Computed values

Calculations on TaNb2Si3C6 (P3m1) with GGA-PBE (remark: doubtful: it includes the strain energy of another functional's geometry) yield an E_f of -0.03 eV per atom.
Calculations on In₃Ga₂P₂As₃ (R3m) (at a pressure of 2 GPa) with GGA-PBEsol (remark: doubtful: the gap is so narrow that the bands may be crossed or inverted) yield a calculated minimum direct band gap of 0.019 eV.
With PET-MAD-S 1.6 (machine-learned potential), we obtain for TiMo (R-3m) (remark: doubtful: it relaxed to a cell whose proportions differ from the given one's by over 8%) an E_f of 0.18 eV per atom.
With PET-OMat-S (machine-learned potential), we obtain for PbSiGe₂ (P3m1) an E_f of 0.24 eV per atom.
Calculations on CdZnSn2O6 (R3) with SevenNet-0 (machine-learned potential) (remark: without LO-TO splitting) yield a maximum zone-center phonon frequency (no LO-TO splitting) of 572 cm^-1.
Calculations on KTi₂TaO₆ (P4mm) with GGA-PBE (remark: not the ground state) yield a mean atomic volume of 14.3 Å^3/atom.
With GGA-PBE, we obtain for Sc4InAl2N7 (R3m) (-0.75% uniaxial strain along [1-100]) a calculated band gap Eg of 0.81 eV.
Calculations on InSbSeTe2 (R3m) (+1.5% uniaxial strain along [1-100], other dimensions held) with PBE+D3(BJ) yield a nearest-neighbor distance averaged over all atoms of 2.904 Å, a shortest In–X distance (X in the first shell) of 2.758 Å and a longest center-to-vertex distance in the In coordination polyhedron of 3.116 Å.
With PET-OMat-S (machine-learned potential), we obtain for ZrSi (P6₃/mmc) ((0001) plane strained biaxially by -1.6%) a strain energy of 4.725 meV/atom and an average in-plane stress (σxx + σyy)/2 (tensile > 0) of -2.181 GPa.
Calculations on Ga₃Al₂BN₆ (Cm) (at a pressure of 4 GPa) with SevenNet-0 (machine-learned potential) yield a mean atomic volume of 10.1 Å^3/atom.
With GGA-PBE, we obtain for Pb₆SSe₅ (C2/m) (at a pressure of 1 GPa) a longest center-to-vertex distance in the S coordination polyhedron of 3.018 Å and a dilatation ΔV/V of -1.985 %.
With MACE-MPA-0 (machine-learned potential), we obtain for MgZn3O4 (Cm) (-1.2% biaxial strain in the (100) plane) a strain energy of 2.401 meV/atom and an average in-plane stress (σxx + σyy)/2 (tensile > 0) of -2.635 GPa.